| Formula | Symmetry | System | Functional | Remark | Result |
|---|---|---|---|---|---|
| orthorhombic Sb2Se3 | Pnma | selenium-site silicon, Wyckoff position 4c, coordinated by 3 Sb at an average distance of 2.87 Å | HSE06 | a further charge may be stable | highest stable charge state 4 e; lowest value of q among the stable charge states -2 e |
| MgSe2Zn | P-4m2 | selenium-site bismuth, ordered alloy | DD-RSH-CAM | a further charge may be stable; this method missed its lab check | highest stable charge state 3 e; lowest value of q among the stable charge states -1 e |
| 2H-MoTe2 | - | molybdenum-site copper | r²SCAN+rVV10 with HSE06 band edges | a further charge may be stable; this method missed its lab check | highest stable charge state 1 e; lowest value of q among the stable charge states -2 e |
| zincblende CdS | F-43m | cadmium-site platinum | r²SCAN with HSE06 band edges | - | highest stable charge state 1 e; lowest value of q among the stable charge states -1 e |
| rhombohedral BaO3Ti | - | palladium at an interstitial site | HSE06 | a lower state may be missing; a further charge may be stable; a charge may not be stable; this method missed its lab check | highest stable charge state 4 e |
| ferroelectric LiO3Ta | R3c | tantalum-site barium | DD-RSH-CAM | - | highest stable charge state 3 e; lowest value of q among the stable charge states -3 e |
| zinc-blende CdTe | F-43m | In on Cd's site | DD-RSH-CAM | this method missed its lab check | highest stable charge state 1 e; lowest value of q among the stable charge states 0.00 e |
| Al8SbAs7 | F-43m | B on Sb's site, an ordered alloy | HSE06 | a further charge may be stable | highest stable charge state 0.00 e; lowest value of q among the stable charge states -2 e |
| YAG (Al5O12Y3) | - | yttrium-site calcium | HSE06 | a lower state may be missing; a further charge may be stable; not checked against measurements | highest stable charge state 1 e; lowest value of q among the stable charge states -1 e |
| AlGa3P4 | P-43m | gallium-site lithium, ordered alloy | HSE06 | a charge may not be stable; a further charge may be stable | highest stable charge state 0.00 e |
| α-Bi2Se3 | - | silicon at an interstitial site | r²SCAN+rVV10 with HSE06 band edges | a lower state may be missing; this method missed its lab check | highest stable charge state 4 e; lowest value of q among the stable charge states 0.00 e |
| As2Se3 | C2/m | K on As's site, on the 4i site with 3 Se neighbours at a mean 2.47 Å | HSE06 | a further charge may be stable; this method missed its lab check | highest stable charge state 0.00 e; lowest value of q among the stable charge states -2 e |
| rhombohedral Bi2Te3 | R-3m | interstitial Li | DD-RSH-CAM | a lower state may be missing; this method missed its lab check | highest stable charge state 1 e; lowest value of q among the stable charge states 0.00 e |
| α-quartz GeO2 | P3121 | argon at an interstitial site | DD-RSH-CAM | the carriers may be the host's own; a lower state may be missing; the guest may have taken a host atom's site; this method missed its lab check | highest stable charge state 2 e |
| MgSe8Zn7 | F-43m | zinc-site iridium, alloy with ordered site occupancy, 4b crystallographic site with 4 adjacent selenium atoms, 2.47 Å away on average | DD-RSH-CAM | - | highest stable charge state 2 e; lowest value of q among the stable charge states -1 e |
| Al4Sb3As | P-43m | interstitial Ti, an ordered alloy | DD-RSH-CAM | a lower state may be missing; a further charge may be stable; this method missed its lab check | highest stable charge state 2 e; lowest value of q among the stable charge states 0.00 e |